Computed values

| compound | space group | case | theory | remark | result |
|---|---|---|---|---|---|
| 4H-SiC | P63mc | interstitial Au, 4H polytype, charge 0, spin 1/2, about C1 symmetry, nucleus: Si with 4 C at 1.85 to 1.91 Å and 1 Si at 2.45 Å, 2.45 Å from the atom with the most spin | HSE | this charge is never the stable one | net spin on the atom (in its Voronoi cell) 0.036 electrons; net s spin on the atom (in its PAW sphere) 0.002 electrons; net p spin on the atom (in its PAW sphere) -0.002 electrons; net d spin on the atom (in its PAW sphere) 0.012 electrons |
| bare tetragonal SrTiO3(001), SrO-ended | - | ordered monolayer of the amine C10H6F17N (R-NH2 → RNH2*, R = 1H,1H,2H,2H-perfluorodecyl), grafting density 3.3 molecules/nm², 1 per simulation cell | BEEF-vdW on rev-vdW-DF2 geometries | not checked against measurements | reaction energy per molecule (from the uncoated surface and the gas, negative if favourable) -1.30 eV |
| amorphous Ga-Zn oxide (Ga:Zn = 2:1) | - | O atom (bonded to 2 Ga and 1 Zn; 3.06 Å from the defect) at an O vacancy (charge 0; the missing O was bonded to 2 Ga and 1 Zn; nearest metals Ga at 1.5 Å, Ga at 1.6 Å, Zn at 3.3 Å, Ga at 3.3 Å and Ga at 3.5 Å) | HSE06 on r2SCAN geometries | such values missed their lab check; a learned potential made the glass | quadrupole coupling C_Q of ¹⁷O 3.71 MHz |
| amorphous SiO2 with 4.1 OH per nm² | - | band of the Si-O stretch of O bonded to C and Si (mixed with the C-C stretch of CH3 bonded to C; one mode per cell) at the reacting site after the step O-H* + SiMe3(OEt) → O-SiMe2(OEt)* + CH4, 1.5 nm² cell | GGA-PBEsol | such values missed their lab check in r2SCAN+rVV10; one small patch, and a learned potential made the glass; the product may have lower forms | harmonic wavenumber 919 cm-1 |
| Pt adatom on bare TaC(100) | - | - | transition-state theory on r2SCAN+rVV10 | this method missed its lab check on barriers | rate per path of hopping in the easiest direction (25 °C) 530000 s⁻¹; rate per path of hopping in the easiest direction (100 °C) 9.8e+06 s⁻¹; rate per path of hopping in the easiest direction (250 °C) 2.8e+08 s⁻¹; rate per path of hopping in the easiest direction (400 °C) 1.7e+09 s⁻¹ |
| (0001) face of beta-Si3N4 bearing 6.0 fluorine atoms and 6.0 NH per square nanometer | - | ligand transfer F* + AlCl3 → Cl* + AlFCl2, which hands Cl to a top Si atom (originally bonded to 3 N and 1 F), A = 1.50 nm² per surface cell | r2SCAN+rVV10 | - | zero-point correction to the adsorption energy before reaction 0.02 eV; zero-point correction to the reaction energy (from the separated reactants to the separated products) -0.01 eV |
| MoBr4(ads) on Mo3Si(110) with Si termination and a precoverage of 8.9 Si/nm² | - | lateral cell area: 1.35 nm² | r2SCAN+rVV10//rev-vdW-DF2 | the same calculation in rev-vdW-DF2 missed its lab check on clean surfaces; an adsorbed state may be short-lived; it may split as it lands | change in adsorption energy from the clean surface (positive if weaker) 0.72 eV |
| copper adatom on vanadium (110) | - | - | GGA-PBEsol | - | distance to the nearest V atom (at the easiest hop's saddle) 2.38 Å; height above the clean surface's outermost atom (at the easiest hop's saddle) 1.90 Å; Bader charge (at the easiest hop's saddle) -0.41 e; magnitude of its Hirshfeld spin moment (at the easiest hop's saddle) 0.00 μB |
| pristine AlN(10-10) | - | ordered monolayer of the phosphonic acid C2H7O3P (R-PO(OH)2 → RPO3H* + H*, R = ethyl, H* on a surface anion), grafting density 3.24 molecules/nm², 1 per simulation cell | BEEF-vdW on rev-vdW-DF2 geometries | this kind of calculation missed its lab check; such changes were mostly too negative; protons moved, so the layer isn't quite the equation's product | change in work function on coating (the step in the vacuum level, with no band bending) 0.89 eV |
| reaction HF* → F* + H* on Si-terminated IrSi(011) (axes b < a < c) precovered with 10.2 F per nm² | - | lateral cell area: 1.57 nm² | r2SCAN+rVV10//rev-vdW-DF2 | the same calculation in rev-vdW-DF2 missed its lab check on clean surfaces' barriers; the layer has a lower arrangement that the search missed; the surface itself rearranges; counts from the reactant's rearranged layer; the search may have missed a lower arrangement of the layer; may include a further rebuilding of the surface | energy of the transition state relative to the gas-phase reactant 0.37 eV; energy of the transition state less that on the clean surface, both relative to the gas 0.67 eV |
| SrF2(111) facet | - | reaction Sr(OiPr)* + F* + iPrOH(g) → Sr(OiPr)2* + HF(g) at a top Sr atom (originally bonded to 7 F), A = 1.29 nm² per surface cell | rev-vdW-DF2//r2SCAN+rVV10 | not checked against measurements | reaction energy of the ligand's uptake 0.69 eV |
| hydroxylated anatase TiO2(001), with 4.7 terminal OH per nm² | - | C atom (in C5H9N2, which has no bond to the surface; bonded to H and 2 N) of reacted 1,3-dimethylimidazol-2-ylidene (turned into C5H9N2 (with H from the slab, with no bond to the surface)), coverage 0.78 per nm² | HSE06 ΔSCF on r2SCAN+rVV10 geometries | not checked against measurements; the real surface's full reconstruction is left out; other products may be lower | core-level C 1s binding-energy shift (relative to C bonded to 2 N in gaseous IMe) 3.37 eV |